First-principles data

fluorinated (10-10) facet of wurtzite-phase ZnO carrying 11.9 F per square nanometre, ligand transfer F* + Al(CH3)2(OCH3) → OCH3* + AlF(CH3)2, which hands OCH3 to a top Zn atom (originally bonded to 4 F and 1 O), in-plane supercell area: 1.34 nm2 by rev-vdW-DF2//r2SCAN+rVV10 (remark: r2SCAN+rVV10 missed its lab check on barriers; a higher saddle may lie on the way; a lower path may exist; other bonds change too; the surface is metastable, as it has a lower form) -> Ea,rev (from the adsorbed products) 1.61 eV, Ea,overall (largest rise from any state to a later one, incl. desorption) 1.64 eV
the aqueous cleavage of the Ge-H bond of GeH3-H by HF with H3O⁺, 3 further explicit waters, etchant at 1 mol/L, its parts already together, direct path with no adduct by DLPNO-CCSD(T)/CBS//B3LYP-D4 plus ωB97M-V/SMD solvation (remark: this method missed its lab check; ωB97M-V's barriers for Ge and SiGe are far above those from measured etch rates) -> effective activation Gibbs energy at 25 °C (maximum rise above the lowest preceding minimum, reactants included) 147.5 kJ/mol, log10 of the Eyring rate constant per bond (s⁻¹) at 25 °C and 1 M preassociated etchant -13.0
homogeneous gas reaction CrO2Cl2 + SiH2Cl2 → CrO(SiH2ClO)Cl3 (addition route) by r2SCAN-D4//ωB97X-D3(BJ) (remark: not checked against measurements) -> reaction enthalpy ΔHr (298 K) 57.3 kJ/mol
Si(100)-(2×1) with Cl-saturated dimers (1 Cl on each dimer Si), one impact of a neutral 25 eV Cl atom, normal incidence, impact parameter 1.91 Å to Si (1.2 Å below the top) and 0.14 Å to another Si (2.5 Å below the top), slab at 0 K, depths below the host's highest atom, negative above it by r2SCAN molecular dynamics (remark: one trajectory, not a mean) -> potential energy change ΔV at 33.3 fs along the trajectory -0.58 eV, potential energy change ΔV at 38.6 fs along the trajectory -0.53 eV, potential energy change ΔV at 51.7 fs along the trajectory 11.09 eV, potential energy change ΔV at 90.5 fs along the trajectory 12.66 eV, potential energy change ΔV at 257.4 fs along the trajectory 11.73 eV, potential energy change ΔV at 383.4 fs along the trajectory 8.18 eV
WN (space group Pm-3m), Br migration by the interstitial mechanism, at rest Br takes a site of N and pushes that atom out, under 1 bar of Br2, as if the solution stayed dilute and no compound formed by PBEsol + harmonic transition-state theory on rescaled r2SCAN geometries and vibrations (remark: not checked against measurements; the lowest interstitial has a host atom off its site, which may take a high barrier to reach; in the undisturbed crystal it would dissolve less, bind to vacancies much more strongly and perhaps move faster; the small cell strains the interstitial, raising its energy; one saddle of the network is mostly a move of host atoms, with an assumed prefactor; a lower path may have been missed) -> common logarithm of the permeability coefficient in atoms per metre per second at 100 °C -108.9, common logarithm of the permeability coefficient in atoms per metre per second at 400 °C -52.9, common logarithm of the permeability coefficient in atoms per metre per second at 800 °C -26.9
Al2SiO5 on (0001) GaN, added O atom (bonded to 3 Ga at 1.90 to 1.92 Å; 1.2 Å into the GaN from the interface at the N face (000-1) of GaN) at an N dangling bond (backed by three Ga) with O in place of the N (charge 0; 1.2 Å into the GaN from the interface at the N face (000-1) of GaN) in a stack by HSE06 hybrid DFT (remark: one small model of the interface) -> q_IAO(O) in the ground state -0.74 e
InGaZnO4 (amorphous), Ga atom (with a share of the trapped electrons; neighbours O at 1.94, 1.95 and 1.97 Å; nearest metal Zn at 2.44 Å; 1.47 Å from the defect) at an O vacancy with one H 3.4 Å away (charge -1; as H on metal; the missing O was bonded to 3 In and 1 Ga; the metals nearest to the vacant site are Ga at 1.5 Å, Zn at 1.9 Å, Ga at 2.2 Å, Zn at 3.2 Å and Ga at 3.3 Å) by r2SCAN meta-GGA (remark: not checked against measurements; a learned potential made the glass; metals trap two of the electrons, and in HSE06 such forms are almost never as stable as charge +1; without the cell's charged background, about 0.2 eV higher per unit of positive charge; with the core hole its sign may differ) -> initial-state contribution to the Ga 1s binding energy shift from the average over Ga atoms in the defect-free film 0.24 eV, initial-state Ga 1s core-level shift (CLS) from the same atom's binding energy in the pristine structure -0.08 eV
a single Bi adatom on Ti(0001) by r2SCAN+rVV10 (remark: this method missed its lab check on barriers) -> activation energy for adatom hopping along the easiest direction 0.049 eV
PH3 adsorbed on bare NiO(100), coverage 0.73 per nm², intact by r2SCAN+rVV10 (remark: no Hubbard U) -> adsorption-induced deformation energy of the surface 0.11 eV, E(adsorbate in adsorbed geometry) − E(relaxed free adsorbate) 0.03 eV, ΔE_int of the deformed adsorbate and slab -0.96 eV, non-local van der Waals contribution to the adsorption energy -0.19 eV, ΔZPE_ads 0.07 eV, highest harmonic wavenumber of the adsorbate 2428 cm-1
α-cristobalite SiO2(101) with a single-silanol density of 4.9 nm⁻², band of the O-H stretch of OH bonded to Si (one mode per cell) at the reacting site after the step Hf-O-H* + ZrCl4 → Hf-O-ZrCl3* + HCl (earlier: HfCl4 binds at O-H and loses Cl as HCl, then H2O replaces the grafted group's Cl with OH, releasing HCl (three times)), slab model with a cell area of 1.6 nm² by r2SCAN+rVV10 (remark: such values missed their lab check in r2SCAN+rVV10; the product may have lower forms) -> harmonic frequency 3811 cm-1, anharmonic frequency (Morse estimate) 3623 cm-1, harmonic freq. (deuterated, H → D) 2776 cm-1
Al on Hf's site near the interface of monoclinic HfO2(001) on amorphous SiO2, m-HfO2, 0.6 Å from interface 2, 7×O coordination by HSE06 hybrid DFT (remark: one site in one model; involves a charge at which the stack's own anions bond to each other; this method missed its lab check) -> effective correlation energy U for defect charge q = 0 0.05 eV
Ti diffusion along the (11-22)[1-100] symmetric tilt grain boundary in hcp Ru by r2SCAN meta-GGA (remark: this method missed its lab check) -> ΔE_sub of Ti relative to the most stable Ti state there 0.00 eV, relative energy of the substitutional Ti–vacancy pair on Ru sites, referenced to the most stable Ti state there 2.13 eV
a-InGaZnO (In:Ga:Zn = 1:1:2), O atom (bonded to 1 In and 2 Ga at 1.84 to 2.11 Å), defect-free, melt-quenched sample 7 by r2SCAN meta-GGA (remark: such values missed their lab check; a learned potential made the glass) -> ¹⁷O NMR quadrupolar coupling parameter C_Q 5.92 MHz, electric field gradient asymmetry parameter 0.36
As-doped 2H-MoTe2 (P63/mmc) with 1.56% of Te sites substituted (4.1×10²⁰ cm⁻³), ordered uncharged dopants in a bulk layered crystal, r2SCAN+rVV10-optimized lattice of the undoped material, spin-orbit effects ignored by LAK on r2SCAN+rVV10 geometries (remark: not checked against measurements; the sampled k-points may miss some valleys) -> hole Fermi energy (Ev − EF) with the acceptors replaced by host atoms and their holes compensated by jellium 0.106 eV
antipolar orthorhombic (Pbca) Hf0.5Zr0.5O2 with Ga on 3.12% of the cation sites and P on 3.12% of the cation sites, stress-free, one quasi-random Hf15Zr15GaPO64 cell by DFT (PBEsol) (remark: not checked against measurements) -> min(apc, bpc, cpc) 5.006 Å, intermediate axis length of the pseudocubic unit cell 5.067 Å, longest pseudocubic axis 5.232 Å
vacancy-compensated Gd-doped Pca2₁ Hf0.5Zr0.5O2, Gd on 12.5% of cation sites and vacancies on 3.12% of O sites, (111) layer under equibiaxial strain of +2%, one Hf14Zr14Gd4O62 special quasi-random cell, domain-wall-free switching through Pbcm with oxygen displaced across the cation layers by DFT (PBEsol) (remark: not checked against measurements; the polar phase is strongly distorted) -> energy barrier to polarisation reversal, ΔEb 176.3 meV per formula unit, ΔE between final and initial polarization states, E_final − E_initial, with dopants kept on their original sites 20.3 meV per formula unit, ½ΔP on switching, c-axis component 73.9 μC/cm²
zinc-blende ZnS (space group F-43m), interstitial Ti by DD-RSH-CAM (remark: a lower state may be missing; less sure for a partly filled d or f shell; this method missed its lab check) -> (3+/2+) level relative to the valence band maximum 0.69 eV, (3+/2+) level's depth below the conduction band minimum 3.40 eV, (2+/+) level relative to the valence band maximum 2.60 eV, (2+/+) level's depth below the conduction band minimum 1.50 eV
hydroxylated α-Al2O3(0001) surface with 15.3 bridging OH groups per nm², band of the bend of OH bonded to two Al (the 6th highest in wavenumber of 7 such; 3 modes per cell) at the reacting site before the step O-H* + (O)2MoF4* → (O)3MoF3* + HF (earlier: MoF6 binds at O-H and loses F as HF, then the grafted group loses F as HF to another O-H), slab model with a cell area of 1.4 nm² by r2SCAN+rVV10 (remark: not checked against measurements; less sure, as it couples to atoms that were held) -> IR intensity per cell with the field normal to the surface 30 km/mol
amorphous In-Ga-Zn oxide (In:Ga:Zn = 2:1:3), O atom (bonded to 1 In, 1 Ga and 2 Zn; 3.19 Å from the defect) at an O vacancy holding one H (charge +1; as H on metal; the missing O was bonded to 2 In and 1 Ga; nearest metals In at 2.1 Å, In at 2.3 Å, Ga at 2.7 Å, Zn at 3.0 Å and Ga at 3.2 Å) by LAK on r2SCAN geometries (remark: such values missed their lab check; a learned potential made the glass; includes a lasting rearrangement of the glass) -> ¹⁷O NMR quadrupolar coupling parameter C_Q 1.58 MHz
dissociation of adsorbed SiH4 into SiH3* and H* on Si-terminated NiSi2(111) bearing 1.7 PF3 per nm², periodic surface cell of 1.15 square nanometres by rev-vdW-DF2 (remark: this method missed its lab check on clean surfaces' barriers; an adsorbed state may be short-lived) -> reverse activation barrier from the separately adsorbed products 1.53 eV
O vacancy in monoclinic HfO2(010) stack with TiN(001) electrodes and 7.5 extra O per nm², in monoclinic HfO2, 4.5 Å from the outermost electrode layer at interface 2, site with 4 Hf nearest neighbours, areal density 9.4×10¹³ cm⁻² by r2SCAN meta-GGA (remark: one site in one model; includes a wider rearrangement of the stack; not checked against measurements) -> defect formation energy for electrons exchanged with the electrode Fermi level, with respect to O2 molecules 5.10 eV, scavenging reaction energy, this site's O to an inner N site of the electrode with the N pushed interface-ward or into the interface, negative if favorable 4.40 eV, gettering energy of this site's O at pre-existing N vacancies in the electrode (negative = favorable) -0.09 eV, segregation energy of this site's O to the nearer interface (negative = segregation favored) 2.79 eV
O vacancy with added S near the amorphous La2O3/amorphous SiO2 interface, 1.8 Å into the a-La2O3 from interface 1 by HISS (remark: one site in one model; the defect moves or rebonds away from this site; a lower structure may be missing; includes a wider rearrangement of the stack; an unsure charge correction; its depth differs with its charge; not checked against measurements) -> E_bind of S (isolated-atom reference, positive = stable against loss of the atom), same charge +2 with and without the atom 4.10 eV
amorphous oxide of In and Ga in the atomic ratio 1:5, O atom (bonded to 1 In and 2 Ga at 1.97 to 2.10 Å), defect-free, melt-quenched sample 4 by HSE06 on r2SCAN geometries (remark: such values missed their lab check; a learned potential made the glass) -> ¹⁷O NMR quadrupolar coupling parameter C_Q 5.25 MHz
amorphous In-Ga-Zn oxide (In:Ga:Zn = 1:4:1), O atom (bonded to 2 Ga and 1 Zn; 3.97 Å from the defect) at interstitial H (charge -1; as a hydroxyl; nearest metals Zn at 2.7 Å, In at 2.7 Å, In at 3.1 Å, Zn at 3.2 Å and Ga at 3.3 Å) by HSE06 on r2SCAN geometries (remark: such values missed their lab check; a learned potential made the glass; metals trap two of the electrons, and in HSE06 such forms are almost never as stable as charge +1) -> ¹⁷O NMR quadrupolar coupling parameter C_Q 5.60 MHz